manganese phosphide, (100)-oriented slab, thickness ≈ 10 Å, B substituted for the outermost P by DFT-PBEsol => average nearest-neighbor distance ⟨dNN⟩ 2.170 Å, thickness between the outermost atoms 8.328 Å, substituent–host nearest-neighbor distance in the film 2.053 Å
TiVSi2 (1 0 0) surface (space group Immm), slab thickness = 6.8 Å by DFT-PBEsol => average nearest-neighbor distance ⟨dNN⟩ 2.504 Å, film thickness (nucleus to nucleus) 5.230 Å, minimum interatomic distance 2.423 Å
Ga2InN3 (10-10) surface (space group P-3m1), slab thickness = 5.3 Å by DFT-PBEsol => average nearest-neighbor distance ⟨dNN⟩ 1.933 Å, film thickness (nucleus to nucleus) 4.057 Å, minimum interatomic distance 1.891 Å
K4ZnP2 (11-20) surface (space group R-3m), slab thickness = 8.5 Å by DFT-PBE => average nearest-neighbor distance ⟨dNN⟩ 2.780 Å, film thickness (nucleus to nucleus) 5.752 Å, minimum interatomic distance 2.218 Å
WCu (0 1 0) surface (space group Cmme), slab thickness = 8.2 Å by DFT (LDA) => average nearest-neighbor distance ⟨dNN⟩ 2.511 Å, film thickness (nucleus to nucleus) 6.248 Å, minimum interatomic distance 2.431 Å
NbAs2 (space group C2/m), (100) surface, 8.2 Å film by DFT-PBE => average nearest-neighbor distance ⟨dNN⟩ 2.644 Å, film thickness (nucleus to nucleus) 6.479 Å, minimum interatomic distance 2.592 Å
ordered Na0.75Li0.25I (10-10) surface (space group R-3m), slab thickness = 5.2 Å by DFT-PBE => average nearest-neighbor distance ⟨dNN⟩ 2.963 Å, film thickness (nucleus to nucleus) 4.139 Å, minimum interatomic distance 2.680 Å
dicopper antimonide (1 0 0) surface (space group P4/nmm), slab thickness = 5.9 Å by DFT-PBEsol => average nearest-neighbor distance ⟨dNN⟩ 2.513 Å, film thickness (nucleus to nucleus) 4.162 Å, minimum interatomic distance 2.464 Å
iron monoantimonide (11-20) surface (space group P63/mmc), slab thickness = 8.0 Å by DFT-PBE => average nearest-neighbor distance ⟨dNN⟩ 2.560 Å, film thickness (nucleus to nucleus) 6.178 Å, minimum interatomic distance 2.504 Å
Pt2NiCuAl5 (space group P3m1), (11-20) surface, 4.0 Å film by DFT-PBEsol => average nearest-neighbor distance ⟨dNN⟩ 2.445 Å, film thickness (nucleus to nucleus) 2.300 Å, minimum interatomic distance 2.418 Å
nickel diarsenide, (001)-oriented slab, thickness ≈ 9 Å, Fe substituted for the outermost Ni by DFT-PBEsol => average nearest-neighbor distance ⟨dNN⟩ 2.273 Å, thickness between the outermost atoms 6.792 Å, substituent–host nearest-neighbor distance in the film 2.235 Å
zinc silicon nitride (11-20) surface (space group P3m1), slab thickness = 7.7 Å by DFT-PBE => average nearest-neighbor distance ⟨dNN⟩ 1.773 Å, film thickness (nucleus to nucleus) 6.728 Å, minimum interatomic distance 1.641 Å
hcp Ag (space group P63/mmc), (11-20) surface, 5.7 Å film by DFT-PBEsol => average nearest-neighbor distance ⟨dNN⟩ 2.755 Å, film thickness (nucleus to nucleus) 4.083 Å, minimum interatomic distance 2.755 Å
CdSnS2 (space group R3m), sheet, 1 layer by PBE+D3(BJ) => average nearest-neighbor distance ⟨dNN⟩ 2.551 Å, thickness between the outermost atoms 4.875 Å, a-axis lattice constant 4.083 Å
LaCuAl3 (1 0 0) surface (space group I4mm), slab thickness = 4.3 Å by DFT-PBE => average nearest-neighbor distance ⟨dNN⟩ 2.622 Å, film thickness (nucleus to nucleus) 2.351 Å, minimum interatomic distance 2.451 Å
TaW3 (space group Fm-3m), (110) surface, 9.0 Å film by DFT (LDA) => average nearest-neighbor distance ⟨dNN⟩ 2.670 Å, film thickness (nucleus to nucleus) 6.715 Å, minimum interatomic distance 2.643 Å
AgInSTe (11-20) surface (space group R3m), slab thickness = 5.9 Å by DFT-PBEsol => average nearest-neighbor distance ⟨dNN⟩ 2.616 Å, film thickness (nucleus to nucleus) 3.938 Å, minimum interatomic distance 2.519 Å
PtNi3Al4 (space group P4/mmm), (110) surface, 10.2 Å film by DFT-PBEsol => average nearest-neighbor distance ⟨dNN⟩ 2.457 Å, film thickness (nucleus to nucleus) 8.456 Å, minimum interatomic distance 2.371 Å
Zr6CN5 (1 0 0) surface (space group C2/m), slab thickness = 14.7 Å by DFT-PBE => average nearest-neighbor distance ⟨dNN⟩ 2.248 Å, film thickness (nucleus to nucleus) 12.88 Å, minimum interatomic distance 2.175 Å
tetragonal zirconium dioxide (1 0 0) surface, slab thickness = 9.0 Å by DFT-r2SCAN => average nearest-neighbor distance ⟨dNN⟩ 2.058 Å, film thickness (nucleus to nucleus) 7.326 Å, minimum interatomic distance 2.014 Å
ordered Mg0.5Cd0.5S0.5Se0.5 (11-20) surface (space group P3m1), slab thickness = 6.3 Å by DFT-PBEsol => average nearest-neighbor distance ⟨dNN⟩ 2.453 Å, film thickness (nucleus to nucleus) 4.514 Å, minimum interatomic distance 2.373 Å
CdSnS3 (11-20) surface (space group R-3), slab thickness = 9.9 Å by DFT-PBE => average nearest-neighbor distance ⟨dNN⟩ 2.479 Å, film thickness (nucleus to nucleus) 9.552 Å, minimum interatomic distance 2.398 Å
mercury sulfide, (110)-oriented slab, thickness ≈ 12 Å, Te substituted for the outermost S by DFT-PBEsol => average nearest-neighbor distance ⟨dNN⟩ 2.532 Å, thickness between the outermost atoms 11.56 Å, substituent–host nearest-neighbor distance in the film 2.748 Å
Ti2Sn (11-20) surface (space group P63/mmc), slab thickness = 9.4 Å by DFT-PBEsol => average nearest-neighbor distance ⟨dNN⟩ 2.758 Å, film thickness (nucleus to nucleus) 7.721 Å, minimum interatomic distance 2.723 Å